Calculated properties

* Mo(110) slab with a single Pt-for-Mo substitution at 2.1 Å depth: RPBE on rescaled rev-vdW-DF2 geometries (remark: the same calculation in rev-vdW-DF2 missed its lab check on pure metals) energy to replace one molybdenum atom with platinum using the elemental solids as reservoirs 0.39 eV, impurity segregation energy, E(this site) − E(same site type 4.4 Å deep) 0.04 eV
* a-La$_2$Si$_2$O$_7$, reaction Si-O + H2O → Si-OH + H-O of one molecule with one Si-O bond, at one 1.62 Å bond picked for a low product, with the attacked Si bonded to 4 O, and the leaving O to 1 Si and 2 La at angles of 100° and 145° to the bond, at the transition state: r²SCAN+rVV10 (remark: a learned potential made the glass; other bonds change too; a higher saddle may lie on the way) net Bader charge of the silicon atom under attack 3.20 e, q$_{Bader}$(leaving O) -1.48 e, Bader charge on the O atom of the molecule -1.34 e, net atomic charge of the transferred H from Bader analysis 0.66 e
* Si(100)-(2×1), with one Cl on each dimer atom, surface Si atom (bonded to Cl and 2 Si, and to C of the adsorbate; 1.9 Å below the adsorbate-free surface's top heavy atom) beside reacted HCOOH (inserted into a surface Si-Si bond), coverage 0.85 per nm²: r²SCAN on r²SCAN+rVV10 geometries (remark: other products may be lower) initial-state Bader charge of Si (no core hole) 1.24 e, Bader charge on Si in the core-hole state, including the charge of the hole 0.20 e
* isolated neutral Mo–Ir atom pair, lowest electronic state found, classical scattering by the repulsive part of the potential, by centre-of-mass energy: scalar-relativistic LDA (remark: not checked against measurements) cross section for momentum transfer at an energy of 100 eV 4.75 Å², cross section for momentum transfer at an energy of 300 eV 3.27 Å², cross section for momentum transfer at an energy of 1000 eV 1.96 Å², cross section for momentum transfer at an energy of 3000 eV 1.10 Å²
* methyl-terminated amorphous SiO$_2$ with residual OH (2.8 Si-CH$_3$ and 1.4 OH per nm²), a model of SiOCH, reaction EtSH → SEt* + H* (by S-H scission, opening one of the surface's Si-O bonds; EtSH = ethanethiol), 1.45 nm² cell, gas at 10 Pa: transition-state theory on r²SCAN+rVV10 (remark: this method missed its lab check on sticking probabilities; one patch of a glass that a learned potential made; the product can fall back, so it assumes a further step that takes 1 s; the slab may have a lower form) log10 of the site-normalized net reaction rate in s⁻¹ at 150 °C, with competing channels neglected -11.6, log10 of the site-normalized net reaction rate in s⁻¹ at 250 °C, with competing channels neglected -11.7, log10 of the site-normalized net reaction rate in s⁻¹ at 350 °C, with competing channels neglected -11.9, log10 of the site-normalized net reaction rate in s⁻¹ at 450 °C, with competing channels neglected -12.1
* orthorhombic antipolar Hf$_{0.5}$Zr$_{0.5}$O$_2$ (space group No. 61, Pbca) containing titanium on 3.12% of its cation sites, stress-free, one quasi-random Zr16Hf15TiO64 cell: r2SCAN meta-GGA (remark: not checked against measurements) calculated band gap E$_g$ (counting any defect levels) 3.45 eV
* *AlHF$_2$ → *AlHF + *F on the Al/Rh-terminated RhAl(110) facet: harmonic transition-state theory on optB88-vdW//rev-vdW-DF2 (remark: the same calculation in rev-vdW-DF2 missed its lab check on barriers) log10 of the rate constant of the forward reaction in s⁻¹ at 200 °C 2.1, log10 of the rate constant of the forward reaction in s⁻¹ at 300 °C 4.1, log10 of the rate constant of the forward reaction in s⁻¹ at 400 °C 5.4, log10 of the reactive sticking coefficient at 300 °C 0.0
* uncovered Cu(111) substrate, one impact of a neutral 25 eV H atom, incident along the normal, on a line that passes 0.71 Å from Cu at the top and 1.90 Å from Cu at the top, slab at 0 K, depths below the host's highest atom, negative above it: r²SCAN molecular dynamics (remark: the total energy wasn't well conserved; one trajectory, not a mean; leaves out the loss to the electrons, which may be larger) E$_{kin}$,slab(t = 26.6 fs) 1.23 eV, E$_{kin}$,slab(t = 67.2 fs) 0.26 eV
* hydroxylated m-ZrO$_2$(-111) surface (4.5 bridging OH/nm²), reaction O-H* + Ru(EtCp)2 → O-Ru(EtCp)* + EtCpH (Ru(EtCp)2 = bis(ethylcyclopentadienyl)ruthenium) at a full inhibitor layer of ethanol (bound by EtOH + OH* → C2H5O* + H2O; 4.5 per nm²), less one molecule per cell,, 1.33 nm² cell: rev-vdW-DF2//r²SCAN+rVV10 (remark: not checked against measurements) energy of the transition state with respect to the separated reactants 1.63 eV, activation barrier from the adsorbed state 2.36 eV, E$_{TS}$(inhibited) − E$_{TS}$(uninhibited), each at its best site 0.75 eV, adsorbed-product state energy with respect to the isolated reactants 1.01 eV, ΔE$_{rxn}$ (separated reactants → separated products) 2.07 eV
* Pca2₁ ZrO$_2$ with 3.12% Ca on cation sites, compensated by vacancies on 1.56% of O sites, stress-free, one quasi-random Zr31CaO63 cell, uniform polarization reversal with the polar and spacer layers swapping roles: r²SCAN+rVV10 mean anion–cation relative displacement 0.536 Å, average dynamical charge per anion along the switching path -1.97 e
* amorphous InGaZnO4 of low density (5.53 g/cm³), O atom (bonded to 1 In and 2 Ga; 2.76 Å from the defect) (the higher in coupling of 2 such) at an O vacancy holding two H (charge +2; as one H on metal and a hydroxyl; the missing O was bonded to 2 In, 1 Ga and 1 Zn; nearest metals Ga at 1.7 Å, Zn at 2.0 Å, In at 2.6 Å, In at 2.9 Å and Ga at 3.1 Å): LAK on r²SCAN geometries (remark: such values missed their lab check; a learned potential made the glass) ¹⁷O quadrupole coupling C_Q (eQV_zz/h) 5.74 MHz
* a-Si$_3$N$_4$ with an areal density of 4.3 per nm² for NH$_2$ and 4.3 per nm² for NH, reaction [C11H19O2]* + Ru(EtCp)2 → EtCp* + [C11H19O2]Ru(EtCp) (Ru(EtCp)2 = bis(ethylcyclopentadienyl)ruthenium) at a full inhibitor layer of 2,2,6,6-tetramethyl-3,5-heptanedione (enol) (bound by Hthd + NH2* → C11H19O2* + NH3; 1.7 per nm²), less one molecule per cell,, 1.16 nm² cell: rev-vdW-DF2//r²SCAN+rVV10 (remark: not checked against measurements; crowded by its periodic images; from a constrained structure, not a true saddle; its edge-sharing tetrahedra may be unusually reactive; one patch of a glass that a learned potential made; the reference layer relaxed to a lower form; the slab has a lower form) activation barrier from the adsorbed state 7.22 eV
* amorphous In-Zn oxide (In:Zn = 1:2), Zn atom (neighbours O at 1.93, 1.94, 2.07 and 2.08 Å; H at 1.79 Å; nearest metal Zn at 2.99 Å; 1.79 Å from the defect) at interstitial H (charge 0; as H on metal; nearest metals Zn at 1.8 Å, Zn at 2.0 Å, In at 2.2 Å, Zn at 3.1 Å and Zn at 3.1 Å): HSE06 on r²SCAN geometries (remark: a learned potential made the glass; the structure isn't a minimum in HSE06; the isotropic part lacks core polarization; this form is never the stable one in HSE06) ⁶⁷Zn isotropic hyperfine parameter A$_{iso}$ -62.2 MHz, ⁶⁷Zn HFC tensor principal value of least magnitude -51.1 MHz, intermediate-magnitude principal value of the ⁶⁷Zn hyperfine tensor -57.8 MHz, largest-magnitude principal value of the ⁶⁷Zn hyperfine tensor -77.7 MHz
* bare (110) face of tungsten, reaction Mo(cht)(CO)3 → Mo(cht)(CO)3* (between the inhibitors; Mo(cht)(CO)3 = tricarbonyl(cycloheptatriene)molybdenum) at a full inhibitor layer of bis(dimethylamino)dimethylsilane (bound by SiMe2(NMe2)2 → SiC4H12N* + C2H6N*; 1.3 per nm²), 1.48 nm² cell: optB88-vdW//r²SCAN+rVV10 (remark: not checked against measurements; the inhibitors move aside, over an unknown barrier; the top may be a constrained point on the way into the layer) energy of the transition state with respect to the separated reactants 1.45 eV, activation barrier from the adsorbed state 2.18 eV
* bare C54-TiSi2(001), reaction [C4H9S]* + HfCl4 → Cl* + [C4H9S]HfCl3 at a full inhibitor layer of butanethiol (bound by BuSH → C4H9S* + H*; 5.1 per nm²), less one molecule per cell,, 1.57 nm² cell, gas at 10 Pa: transition-state theory on optB88-vdW//r²SCAN+rVV10 (remark: not checked against measurements; from a constrained structure, not a true saddle; the products lie above the transition state; the separated products may be too high; the slab has a lower form; the top may be a constrained point on the way into the layer; with estimated vibrations) log10 of the site-normalized net reaction rate in s⁻¹ at 150 °C, with competing channels neglected -12.5, log10 of the site-normalized net reaction rate in s⁻¹ at 250 °C, with competing channels neglected -8.9, log10 of the site-normalized net reaction rate in s⁻¹ at 350 °C, with competing channels neglected -6.4
* zinc-blende Al$_{0.75}$Sc$_{0.25}$N doped with 6.25% Ca on the cation sublattice and compensated by 2.08% vacancies on the N sublattice, stress-free, one quasi-random Al33Sc12Ca3N47 cell: HSE06 on r²SCAN+rVV10 geometries (remark: not checked against measurements) VBO vs. wurtzite phase, anion-site alignment -0.19 eV, lowest unoccupied level relative to that of the wurtzite phase, aligned at the anions -1.24 eV
* unsupported 3-cation-layer (001) slab cleaved from ferroelectric o-HfO$_2$ (Pca21), polar axis c, with 1 × (OH⁻ added on the positive face and H⁺ added on the negative face) per 26 Å² cell: r²SCAN+rVV10 (remark: not checked against measurements) mean cation q$_{Bader}$ (cation layer 1 from the +P face) 2.62 e, mean cation q$_{Bader}$ (cation layer 2 from the +P face) 2.66 e, mean cation q$_{Bader}$ (cation layer 3 from the +P face) 2.62 e
* Hf$_{0.5}$Zr$_{0.5}$O$_2$ in the tetragonal P42/nmc phase with 6.25% silicon substitution on the cation sublattice, clamped to the polar phase's (001) plane at +2% biaxial strain, in its own lowest orientation, one quasi-random Hf15Zr15Si2O64 cell: r2SCAN meta-GGA (remark: not checked against measurements; the tetragonal cell is distorted, and is tetragonal only on average) tr(ε$_∞$)/3 4.65
* CF$_3$COOH on H-terminated diamond(100)-(2×1), one H per dimer atom, coverage 0.99 per nm², intact: rev-vdW-DF2//r²SCAN+rVV10 (remark: not checked against measurements) adsorbate binding energy E$_b$ (more negative = stronger binding) -0.26 eV
* otherwise H-covered GaN(0001), reaction In(CH3)3(g) + NH2* → NH(In(CH3)2)* + CH4(g) (exchange with a surface group; the two bonds swap partners) at a surface Ga atom, H on three top atoms in four, a neighbouring Ga bears H, 1.05 nm² cell: RPBE//r²SCAN+rVV10 (remark: not checked against measurements; a higher saddle may lie on the way; the saddle covers only a later part of the step; the surface rearranged as it relaxed) reaction barrier starting from an intermediate, E$_{act}$ 1.78 eV, E$_{TS}$ − E(separated reactants) 0.66 eV, reverse barrier from an intermediate 0.34 eV, energetic span δE, max(E$_j$ − E$_i$) with state j after state i, desorption included 1.78 eV
* Hf$_{0.5}$Zr$_{0.5}$O$_2$, o-phase, Pbca, antipolar, clamped to the polar phase's (111) plane at +1% biaxial strain, in its own lowest orientation, one quasi-random Hf16Zr16O64 cell: HSE06 on r²SCAN+rVV10 geometries (remark: not checked against measurements) energy relative to the polar orthorhombic Pca2_1 film -5.4 meV per formula unit
* one F atom replacing one O atom in amorphous In-Zn oxide (In:Zn atomic ratio 1:3): HISS (remark: a learned potential made the glass; not checked against measurements; the sites that gave a value needn't be typical) standard deviation over sites of the reaction energy for filling the O vacancy from ½F$_2$ (charge 0 when empty, +1 when filled, Fermi level at the CBM) 0.40 eV, standard deviation over sites of the reaction energy for filling the O vacancy from ½F$_2$ (charge +2 when empty, +1 when filled, Fermi level at the CBM) 0.46 eV
* the gas-phase dissociative ionization e⁻ + Mg(OH)2 → Mg(OH)⁺ + OH + 2 e⁻: ωB97M-V//ωB97X-D3(BJ) (remark: not checked against measurements) 0 K thermochemical threshold energy 12.03 eV
* non-crystalline silicon oxycarbide containing 9 atom % C but no H (simulation cell Si$_{42}$C$_{10}$O$_{64}$), one H2 molecule, at one cell's bottleneck, in a ring of 6 Si, 1 C and 5 O atoms, centred 1.72 Å from the nearest atom of the undisturbed glass, closest contact H to O 2.18 Å, at the transition state: r²SCAN+rVV10 (remark: the glass is a bond-switching model) atoms-in-molecules (AIM) net molecular charge 0.01 e, internuclear distance of the molecule's bond 0.733 Å, largest shift in position of a host atom 0.55 Å, strain energy of the glass network 0.37 eV
* gas-phase dissociation GaMe3(NCMe) → GaMe2(NCMe) + CH3, NCMe: acetonitrile: ωB97M-V//ωB97X-D3(BJ) (remark: not checked against measurements) bond dissociation energy at 0 K 3.33 eV
* gas-phase dipolar dissociation TiH$_3$(SH) + e⁻ → TiH$_3$⁺ (rearranged) + SH⁻ + e⁻: B2GP-PLYP-D3(BJ)//ωB97X-D3(BJ) (remark: not checked against measurements) 0 K thermochemical threshold energy 8.15 eV
* gas-phase reaction Si(NMe2)3(OEt) → SiH(NMe2)3 + MeCHO: PBE0-D3(BJ) (remark: not checked against measurements) ΔrH(298 K) 183.5 kJ mol⁻¹, reaction entropy at a temperature of 298 K and a pressure of 1 bar 183 J/(mol K)
* gaseous SiCl2(OH)2, name: dichlorodihydroxysilane: CCSD(T)//ωB97X-D3(BJ) (remark: not checked against measurements) ionization energy without geometry relaxation 11.85 eV, adiabatic IE 11.14 eV, AEA 0.07 eV, vertical detachment energy of the anion 2.80 eV
* gas-phase abstraction Ir(EtCp)(chd) + H → Ir(cyclo[CH2CHCHCHCHCH])(EtCp) + H2, chd: 1,3-cyclohexadiene: PBE0-D3(BJ)//ωB97X-D3(BJ) (remark: the same calculation in ωB97M-V missed its lab check on activation energies) activation enthalpy at 298 K relative to the separated reactants on the doublet surface 1.8 kJ mol⁻¹
* CuAu-I ordered InGaAs$_2$, migration of the Ti interstitial, an ordered alloy, path: the lowest for long-range travel within one plane, charge +2: DFT (PBEsol) (remark: a rival form or path lies close; not checked against measurements) lowest principal value of the migration dipole tensor, P$_{saddle}$ − ⟨P$_{ground}$⟩ with the ground state averaged over its orientations (positive when it dilates the lattice) 3.1 eV, intermediate principal component of the activation elastic dipole, saddle point minus orientation-averaged ground state (positive if it expands the crystal) 5.4 eV, largest eigenvalue of ΔP$_{ij}$ = P$_{ij}$(saddle) − ⟨P$_{ij}$(ground state)⟩ averaged over orientations (positive for lattice expansion) 6.3 eV
* a single Rh adatom on bare ZrN(100): r²SCAN+rVV10 (remark: the program warned about an electronic state) closest N separation at the energetically most favourable adsorption site 1.94 Å, adatom z coordinate at its ground-state site, with the clean surface's topmost atom at z = 0 1.70 Å, q$_{Bader}$ at the most stable adsorption site -0.71 e, magnitude of the Hirshfeld atomic spin population N↑ − N↓ of the adatom at the minimum-energy site 0.00 μ_B
* an O vacancy near the interface of amorphous SiO2 on amorphous InGaZnO4, 2.2 Å into the amorphous InGaZnO4 from interface 1: HISS (remark: one site in one model; one charge is only metastable; the glass itself may hold the carrier; a lower structure may be missing; the same calculation in HSE06 missed its lab check) Fermi level above the amorphous InGaZnO$_4$ VBM at which charge states +2 and +1 have equal formation energy 3.95 eV